Q: What does PBEsol on HSE06 geometries give for interstitial Ru in monoclinic HfO2 (space group P21/c) (charge -1, spin 1/2, about C1 symmetry, nucleus: O with 3 Hf at 2.06 to 2.14 Å, 2.83 Å from the atom with the most spin) (remark: this charge is never the stable one)?
A: The ¹⁷O Fermi contact term is -12.4 MHz, the anisotropic part b of the ¹⁷O hyperfine interaction (A∥ = a_iso + 2b) is -3.59 MHz, the oxygen-17 quadrupole coupling constant (QCC) is 0.89 MHz and the N↑ − N↓ in the atom's Voronoi cell is 0.033 electrons.

Q: What does DD-PBE0 on HSE06 geometries give for C on O's site next to P on Si's site in α-quartz SiO2 (space group P3221) (charge 0, spin 1/2, about C1 symmetry, nucleus: O with 1 P at 1.57 Å and 1 Si at 1.64 Å, 2.65 Å from the atom with the most spin)?
A: The ¹⁷O Fermi contact term is -28.2 MHz, the anisotropic part b of the ¹⁷O hyperfine interaction (A∥ = a_iso + 2b) is -5.79 MHz, the oxygen-17 quadrupole coupling constant (QCC) is -7.39 MHz and the N↑ − N↓ in the atom's Voronoi cell is 0.034 electrons.